DFT results

compound & system & functional & remark & s-orbital spin population in the atom's PAW sphere [electrons] & p contribution to the atom's net spin in its projector augmented-wave (PAW) sphere [electrons] & spin-up minus spin-down d occupation in the atom's PAW sphere [electrons] \\
\hline
amorphous InGaZnO4 of low density (5.53 g/cm³) & In atom (neighbours O at 2.04, 2.06, 2.18, 2.29 and 2.56 Å; nearest metal Zn at 3.03 Å; 2.84 Å from the defect) at an O vacancy holding one H (charge 0; as H on metal; the missing O was bonded to 3 In and 1 Ga; nearest metals Ga at 1.9 Å, In at 2.3 Å, In at 2.5 Å, In at 2.8 Å and In at 2.9 Å) & HSE06 on r2SCAN geometries & a learned potential made the glass; this form is never the stable one in HSE06 & 0.003 & 0.005 & 0.005 \\